When the band of the antisymmetric N-C stretch of CH3 bonded to N (mixed with the rock of CH3 bonded to N; one mode per cell) at the reacting site after the step SiMe3(NMe2) → SiMe3* + NMe2* on α-quartz SiO2(0001), bare and siloxane-reconstructed (cell area 1.4 nm²) is calculated with rev-vdW-DF2 (remark: the product may have lower forms), the mean bond length ⟨r⟩ of the stretching bonds is 1.460 Å.